DFT results

r2SCAN gives In<sub>2</sub>TeO<sub>6</sub> (No. 150) an average volume per atom of 12 Å3/atom. r2SCAN with HSE06 band edges gives Te<sub>Sb</sub> in valentinite (Sb<sub>2</sub>O<sub>3</sub>) (in the growth that favours it most) a ΔE<sub>f</sub>(q = +1) with the Fermi energy at the VBM of -0.72 eV, a ΔE<sub>f</sub>(q = -1) with the Fermi energy at the VBM of 3.63 eV, a ΔE<sub>f</sub>(q = -2) with the Fermi energy at the VBM of 5.78 eV and a ΔE<sub>f</sub>(q = -3) with the Fermi energy at the VBM of 7.65 eV.